First-principles data

| Crystal | Space group | Case | Theory | Remark | Result |
|---|---|---|---|---|---|
| β-Si3N4(0001) with 6.0 NH2 and 6.0 NH per nm², after 6.0 exchanges per nm² of NH2 for Cl | - | one impact of a neutral 25 eV Ar atom, incident along the normal, on a line that passes 0.08 Å from H 0.7 Å above the top and 0.49 Å from N 0.1 Å below the top, slab at 0 K, at the moment of the greatest force on the projectile | r2SCAN molecular dynamics | one trajectory, not a mean | force felt by the impacting particle 16.0 eV/Å; projectile–nearest N distance 1.85 Å; projectile position along the inward surface normal, with the highest host atom as zero -1.17 Å; projectile kinetic energy 7.78 eV |
| h-BN | P63/mmc | B on N's site next to N on B's site, at the measured lattice, charge +1, spin 1/2, about Cs symmetry, nucleus: N with 3 B at 1.44 to 1.50 Å, 2.65 Å from the atom with the most spin | DD-PBE0 on HSE06 geometries | - | a_iso(¹⁴N) 2.16 MHz; ¹⁴N anisotropic hyperfine constant b (A∥ = a + 2b) 2.50 MHz; quadrupolar coupling constant C_Q for nitrogen-14 0.26 MHz; Voronoi spin population of the atom 0.047 electrons |
| IrSi | Pnma, #62 | vacancy-mediated Ni diffusion, at a Si lattice site with a paired Si vacancy, cell axes ordered b < a < c | r2SCAN meta-GGA | - | Bader charge on Ni in the most stable configuration 0.27 e; Ni magnetic moment in the lowest-energy configuration 0.82 Bohr magnetons; relaxation volume in the lowest-energy state -4.1 Å3; shortest Ni–Si interatomic distance in the most stable configuration 2.49 Å; shortest Ni–Ir interatomic distance in the most stable configuration 2.50 Å |
| fluorinated bixbyite-phase In2O3(111), surface F density 10.1 nm⁻² | - | etch step *InF4 + HF(g) → *InF4-F + H (on 1 F) (HF splitting its H-F bond), periodic slab with a lateral area of 1.78 nm² | r2SCAN+rVV10 | one edge is a state of the slab's back; the surface has many forms, and lower ones may exist | HOMO level of the slab before the etch step (E_vac = 0) -7.67 eV; lowest unoccupied level of the slab relative to the vacuum level before reaction -6.16 eV |
| the gas-phase dissociation Ga(NH2)(NHtBu)2⁺ → Ga(NHtBu)2⁺ + NH2 | - | - | ωB97M-V//ωB97X-D3(BJ) | not checked against measurements | dissociation energy at 0 K 1.97 eV |
| Ge-Ge scission by NH2O⁻(aq) (Ge model cluster: GeH(GeH3)2-GeH3) | - | 3 extra explicit H2O, [etchant] = 1 M, direct route, no adduct | r2SCAN-D4/SMD//B3LYP-D4 | this method missed its lab check; no saddle was found, so a constrained structure stands in for it; in ωB97M-V/SMD it lies below a neighboring minimum, so is no barrier from that side | G(TS1) − G(separated reactants) for Ge-O formation and Ge-Ge cleavage at 25 °C 88.3 kJ mol⁻¹ |
| the reaction AlI3* → AlI2* + I* on Al-terminated γ-TiAl(110) precovered with 3.7 CH3CH(CH3)O per nm² | - | 1.37 nm² cell | harmonic transition-state theory on r2SCAN+rVV10//rev-vdW-DF2 | the same calculation in rev-vdW-DF2 missed its lab check on clean surfaces' barriers; the saddle has no imaginary mode on a rigid slab; the layer rearranges into a higher form than its reference, and a lower one may exist; the search may have missed a lower arrangement of the layer; the barrier may be too low, as DFT didn't follow the whole path; any barrier to entering the layer is left out; an earlier saddle may be higher; the slab's lower magnetic state isn't used; may be too fast, as any rise to the separated fragments isn't counted | log10 of the reactive sticking coefficient at 300 °C, neglecting site blocking by the layer -0.1 |
| AlN | - | pair made of Zn substituting for Al and Ca substituting for Al (ZnAl–CaAl), charge 0, spin 1, about C1 symmetry, nucleus: Ca with 5 N at 2.17 to 2.82 Å, part of the defect, 2.23 Å from the atom with the most spin | r2SCAN on HSE06 geometries | - | ⁴³Ca quadrupolar coupling constant C_Q -3.03 MHz; Voronoi spin population of the atom 0.079 electrons |
| interstitial H near the interface of SiO2 on relaxed Si0.25Ge0.75(001) | - | 0.4 Å into the Si0.25Ge0.75 from interface 1, bonded to 2 Si at charge +1, bonded to 1 Si at charge -1 | TASK | one site in one model; shallow levels aren't counted; its rebonding leaves an atom further out short of a bond | equilibrium trap charge state with the Fermi level at E_v of Si0.25Ge0.75 1 e; stable charge state for the Fermi level at the Si0.25Ge0.75 conduction band minimum -1 e |
| aqueous-phase scission of the indium–oxygen bond in InCl2(H2O)-OIn(OH)2(H2O) (a molecular model for In2O3) by HCl | - | 3 extra explicit H2O, [preassociated etchant] = 1 M, via initial coordination of the entering group to the metal | B3LYP-D4/C-PCM | this method missed its lab check; the metal has fewer neighbors than in many solids, so may react far more easily than its film; the metal may hold too few waters; ωB97M-V's barriers on metals are below measured ones; forms with a further bridge, which can be much lower, were left out | Gibbs free energy at 25 °C of the upper point relative to the lower point (points taken from the ωB97M-V barrier) 37.1 kJ mol⁻¹ |
| perovskite-phase SrZrO3 with 1 strontium substituted for zirconium and 1 oxygen vacancy for every 8 formula units | - | energetically preferred among sampled configurations, mechanically free, P1 structure | r2SCAN+rVV10 | not checked against measurements | average Sr bond length 2.602 Å; shortest Sr–X bond (X = any bonded atom) 2.313 Å; effective number of neighbours coordinating strontium 6.7; maximum Sr displacement from the ideal position 0.36 Å; average Zr bond length 2.092 Å; shortest Zr–X bond (X = any bonded atom) 1.889 Å |
| Al at the Σ9 symmetric tilt GB in fcc Rh with boundary plane (114) and tilt axis [1-10] | - | substituted for Rh, areal solute concentration 0.82 atoms/nm² | r2SCAN + Landauer transport | this method missed its lab check on pure metals' clean boundaries; may not be converged | solute-induced increase in specific grain boundary resistance 0.009 fΩ m²; Sharvin-corrected specific resistance 0.418 fΩ m²; electron reflection coefficient R (mean) 49.8 %; Landauer conductance per unit area 1.191 ×10¹⁵ S/m² |
| La3Rh4Ge4 | Immm, #71 | r2SCAN-relaxed structure, a < b < c | HSE06 + Boltzmann transport with a constant mean free path | the same calculation in r2SCAN missed its lab check; so anisotropic that a polycrystal's value can lie far from the mean | ordinary R_H (B ∥ a, B → 0, 295 K) 12.4 ×10⁻¹⁰ m³/C; ordinary low-field Hall coefficient R_H for B ∥ b at 295 K (negative for electrons) -0.726 ×10⁻¹⁰ m³/C; low-field ordinary Hall coefficient R_H at 295 K for B ∥ c -2.46 ×10⁻¹⁰ m³/C; ordinary ⟨R_H⟩ (295 K, B → 0, orientation average) 3.08 ×10⁻¹⁰ m³/C |
| Mo | Im-3m | ordered alloy with Ni on 1 of 16 Mo sites, neutral Mo15Ni cell of symmetry Pm-3m, in tension along [100], other stresses relaxed | r2SCAN meta-GGA | - | lateral strain ε_lat parallel to [010] at 1% axial extension -0.3 %; lateral strain ε_lat parallel to [010] at 2.5% axial extension -0.7 %; lateral strain ε_lat parallel to [010] at 5% axial extension -1.4 %; lateral strain ε_lat parallel to [010] at 7.5% axial extension -2.1 %; lateral strain ε_lat parallel to [010] at 10% axial extension -2.8 %; lateral strain ε_lat parallel to [010] at 11.2% axial extension -3.2 % |
| hydroxylated monoclinic ZrO2 (-111) facet with 4.5 μ-OH groups per nm² | - | surface Zr atom (bonded to 6 O, and to N of the adsorbate; 1.3 Å below the adsorbate-free surface's top heavy atom) beside the adsorbed product of the step O-H* + O-Zr(NMe2)3* → (O)2Zr(NMe2)2* + HNMe2 (earlier: Zr(NMe2)4 binds at O-H and loses NMe2 as HNMe2), 0.75 nm⁻² coverage | r2SCAN+rVV10 | the product may have lower forms | min. Zr-O bond distance 2.10 Å; longest Zr–O bond length 2.22 Å; Zr–N bond length to the adsorbate 2.39 Å |
| Ge | - | pair made of Sb at a substitutional site and Ga at a substitutional site (SbGe–GaGe), experimental lattice constants, q = 0 | r2SCAN meta-GGA | - | Ge Bader charge averaged over 3 atoms located 3.0 Å from the center of the defect -0.09 e; Ge Bader charge averaged over 3 atoms located 3.3 Å from the center of the defect -0.01 e; Ge Bader charge averaged over 5 atoms located 4.2 Å from the center of the defect 0.00 e; Ge Bader charge averaged over 3 atoms located 5.0 Å from the center of the defect 0.00 e |
| clean C54-TiSi2(001) | - | surface Si atom (bonded to 2 Si and 2 Ti, and to C of the adsorbate; level with the adsorbate-free surface's top heavy atom; one of 2 alike) beside reacted CF (split into C (on Si and Ti) and F (on Ti)), 0.64 nm⁻² coverage | RPBE ΔSCF on r2SCAN+rVV10 geometries | its lab check passed, but had no case like this; the thin slab distorts; the surface is metastable, as it has a lower form; other products may be lower | E_B(Si 2p3/2) (E_F = 0, calibrated to one experimental line) 99.65 eV; Si 2p3/2 chemical shift referenced to the substrate's own Si 2p3/2 line 0.57 eV |
| amorphous InGaO_x (In/Ga = 1/1) | - | O atom (bonded to 1 In and 2 Ga; 2.30 Å from the defect) at an O vacancy holding one H (charge -1; as H on metal; the missing O was bonded to 2 In and 2 Ga; nearest metals Ga at 1.9 Å, In at 2.1 Å, In at 2.2 Å, Ga at 2.3 Å and Ga at 3.6 Å) | r2SCAN meta-GGA | not checked against measurements; a learned potential made the glass; metals trap two of the electrons, and in HSE06 such forms are almost never as stable as charge +1; without the cell's charged background, about 0.2 eV higher per unit of positive charge; with the core hole its sign may differ | initial-state chemical shift of the O 1s binding energy from its mean in the defect-free film 0.14 eV; initial-state ΔBE(O 1s) vs. the same atom without the defect 0.05 eV |
| bare Cu(110) | - | Cl atom (bonded to 2 Cu of the surface) of the adsorbed product of the step MoO2Cl2 → MoO2Cl* + Cl*, coverage 0.93 per nm² | r2SCAN+rVV10 | not fully relaxed in its magnetic state; the product may have lower forms | r(Cl_ads–Cu_surf) 2.24 Å; height relative to the topmost heavy atom of the surface before adsorption 1.9 Å |
| 4H-SiC | - | pair made of antisite Si on the C sublattice and Mg substituting for Si (SiC–MgSi), on the quasi-cubic site of C and the quasi-cubic site of Si, net spin 1 μB at charge -1 and 0 μB at charge -2 | HSE06 hybrid DFT | the pair isn't bound at some charges; such values missed their lab check | reorganization energy in charge state -1, from the optimized geometry of charge state -2 0.33 eV; HR factor, q = -1, starting at the q = -2 geometry 5.0; ħΩ (charge -1, -1/-2 configuration coordinate) 55 meV; reorganization energy in charge state -2, from the optimized geometry of charge state -1 0.33 eV; HR factor, q = -2, starting at the q = -1 geometry 5.0; ħΩ (charge -2, -1/-2 configuration coordinate) 57 meV |
| wurtzite AlN with Sr on 4.17% of the cation sites and Ti on 4.17% of the cation sites | - | stress-free, one quasi-random Al44Sr2Ti2N48 cell, uniform polarization reversal through the layered hexagonal structure | r2SCAN+rVV10 | - | average anion displacement relative to the cations 1.175 Å; path-averaged Z* per anion -2.99 e |
| α-cristobalite SiO2(101) with 4.9 F per nm² | - | ligand transfer F* + GaCl3 → Cl* + GaFCl2, which hands Cl to a top Si atom (originally bonded to 3 O and 1 F), 1.63 nm² cell | transition-state theory on rev-vdW-DF2//r2SCAN+rVV10 | r2SCAN+rVV10 missed its lab check on barriers; a higher saddle may lie on the way | log10 of the rate in s⁻¹ at which a free site reacts over the barrier with the gas at 1 Torr, 150 °C -9.8; log10 of the rate in s⁻¹ at which a free site reacts over the barrier with the gas at 1 Torr, 250 °C -7.8; log10 of the rate in s⁻¹ at which a free site reacts over the barrier with the gas at 1 Torr, 350 °C -6.3; log10 of the rate constant (s⁻¹) from the adsorbed state at 150 °C -2.2; log10 of the rate constant (s⁻¹) from the adsorbed state at 250 °C 0.5; log10 of the rate constant (s⁻¹) from the adsorbed state at 350 °C 2.4 |
| ordered Hf0.5Zr0.5O2 | Pc, #7 | pair made of Sc substituting for Hf and C substituting for O (ScHf–CO), polar orthorhombic phase, Hf and Zr in alternate (001) planes, charge +1, at a 3-fold site of O, C1 symmetry, local vibrational mode: the only one, mainly a stretch of O-C | r2SCAN meta-GGA | its lab check passed, but had no case like this; the structure may be metastable in r2SCAN; the ground state's spin is unsure | harmonic isotopic shift Δν relative to ¹²C on ¹³C labeling of the defect's C atom -22.7 cm⁻¹; Δω_harm (¹⁶O → ¹⁸O at an O site 1.43 Å from the defect C) -18.5 cm⁻¹ |
| amorphous GaZnO_x (Ga/Zn = 5/1) | - | O atom (bonded to 4 Ga; 2.60 Å from the defect) at an O vacancy holding two H (charge 0; as two H on metals; the missing O was bonded to 3 Ga; nearest metals Ga at 1.7 Å, Ga at 1.9 Å, Ga at 2.1 Å, Zn at 2.9 Å and Ga at 3.0 Å) | r2SCAN meta-GGA | not checked against measurements; a learned potential made the glass; with the core hole its sign may differ | initial-state chemical shift of the O 1s binding energy from its mean in the defect-free film 0.38 eV; initial-state ΔBE(O 1s) vs. the same atom without the defect 0.06 eV |
| 3-atom W nanocluster on a bare rutile TiO2(110) support | - | most favorable lying-down configuration | r2SCAN+rVV10 | depends on the slab's thickness | r_min(W-W) within the cluster 2.38 Å; minimum distance to surface O atoms 1.97 Å; cluster charge by Bader (QTAIM) partitioning 1.81 e; net spin magnetization of the cluster by Hirshfeld partitioning 0.4 Bohr magnetons; E_adh, frozen free-cluster reference (positive = bound) 7.97 eV |
| alpha-Al2O3 | - | Au substituting for Al (AuAl), μ_tot(q = -1) = 1 μB, μ_tot(q = -2) = 0 μB | HSE06 hybrid DFT | - | (1−/2−) level relative to the valence band maximum 4.11 eV; (1−/2−) level's depth below the conduction band minimum 4.00 eV |
| amorphous indium gallium zinc oxide with an atomic ratio of In:Ga:Zn = 2:3:1 | - | H atom (neighbours In at 1.78 Å (which has 4 O), Ga at 1.94 Å (4 O); nearest O at 2.36 and 2.42 Å) at an O vacancy with one H 2.6 Å away (charge -1; as H on metal; the missing O was bonded to 3 In; the metals nearest to the vacant site are In at 1.5 Å, In at 2.0 Å, In at 2.3 Å, Ga at 3.1 Å and Zn at 3.2 Å) | LAK on r2SCAN geometries | such values missed their lab check, which had only other elements; a learned potential made the glass; metals trap two of the electrons, and in HSE06 such forms are almost never as stable as charge +1 | ²H quadrupolar coupling constant (C_Q) 0.049 MHz; η (EFG) 0.57 |
| GaAs | - | pair made of an As vacancy and Be substituting for Ga (VAs–BeGa), μ_tot(q = -1) = 1 μB, μ_tot(q = -2) = 0 μB | HISS | one charge is never the lowest (negative U); the pair isn't bound at some charges; one vibration describes it poorly; the carrier moves to other atoms on the way, and a lower barrier may exist; such barriers missed their lab check, and real ones can be far lower | Marcus hole-capture barrier, q = -2 0.25 eV |
| amorphous In-Ga oxide (In:Ga = 2:1) | - | In atom (bonded to 5 O; 2.59 Å from the defect) at an O vacancy holding one H (charge -1; as H on metal; the missing O was bonded to 2 In and 1 Ga; nearest metals In at 1.6 Å, Ga at 1.8 Å, In at 2.2 Å, In at 3.5 Å and In at 3.5 Å) | LAK on r2SCAN geometries | such values missed their lab check, which had only other elements; a learned potential made the glass; it may ionize in a larger cell; metals trap two of the electrons, and in HSE06 such forms are almost never as stable as charge +1 | ¹¹⁵In C_Q -286 MHz |
| TiN | Fm-3m | free-standing 1.58 nm diameter [110] nanowire, 62 atoms per repeat, as Ti31N31, 300 K, current along the wire | RPBE on rescaled r2SCAN geometries | not checked against measurements | ballistic conductance at E − E_F = -0.2 eV 8.41 G₀; ballistic conductance at E − E_F = -0.1 eV 9.38 G₀; ballistic conductance at E − E_F = +0.1 eV 10.3 G₀; ballistic conductance at E − E_F = +0.2 eV 11.8 G₀ |
| the reactant complex of the gas-phase reaction Ru(C2H5)Cp(CO)2 + SiF(OH)(OSiH3)2 → Ru(OSiF(OSiH3)2)Cp(CO)2 + C2H6 | - | singlet; second reactant: a molecular model of a silanol beside a fluoride; surface modeled: silica | PBE0-D3(BJ)//ωB97X-D3(BJ) | not checked against measurements | ΔH(298 K) relative to separated reactants -26.2 kJ mol⁻¹ |
| O vacancy near the amorphous ZrO2/amorphous SiO2 interface | - | site with 2 Si and 1 Zr neighbors in amorphous SiO2, 1.4 Å away from interface 2 | HSE06 hybrid DFT | one site in one model; a metastable level; this method missed its lab check; includes rebonding | ε_vert(+1→0) − E_VBM(a-ZrO2) 5.07 eV; E_relax after vertical transition (+1 → 0) 1.99 eV; ε_vert(0→+1) − E_VBM(a-ZrO2) 1.16 eV; E_relax after vertical transition (0 → +1) 1.92 eV; mass-weighted displacement ΔQ between charge states +1 and 0 13.9 amu^½ Å |